Task: estimate the r²SCAN result for interstitial Ru (Ruᵢ) in α-aluminum oxide (net magnetization 1 μB (q = -1), 0 μB (q = -2)) (remark: one charge is never the lowest (negative U)).
Answer: configuration coordinate displacement ΔQ for the -1/-2 transition 3.59 amu^½ Å and largest atom displacement on changing charge state, -1/-2 0.32 Å

Q: What does HSE give for an O vacancy near the interface of amorphous HfO2 on amorphous In3GaZn2O8 (3.9 Å into the amorphous In3GaZn2O8 from interface 2, at a site bonded to 4 In) (remark: one site in one model; one charge is only metastable; the glass itself may hold the carrier; the defect moves or rebonds away from this site; not converged with the cell's size; a lower structure may be missing; this method missed its lab check; includes rebonding)?
A: The configuration coordinate displacement ΔQ for the +2/0 transition is 24.1 amu^½ Å.

Task: estimate the HSE result for interstitial H near the interface of amorphous Hf0.5Zr0.5O2 on amorphous SiO2 (1.3 Å into the amorphous SiO2 from interface 1, bonded to 1 O at charge +1, bonded to 1 Si at charge -1) (remark: one site in one model; a metastable level; the H stays a proton, with its electrons on the stack's own atoms; its depth differs with its charge; this method missed its lab check; includes rebonding).
Answer: configuration coordinate displacement ΔQ for the 0/-1 transition 5.3 amu^½ Å

Task: estimate the r²SCAN result for Tc on Ga's site in β-Ga2O3 (space group C2/m) (on the Ga site with 4 O neighbours at a mean 1.84 Å, net spin 1 μB at charge +3 and 2 μB at charge +2, in a metastable form at charge +2).
Answer: configuration coordinate displacement ΔQ for the +3/+2 transition 1.99 amu^½ Å and largest atom displacement on changing charge state, +3/+2 0.09 Å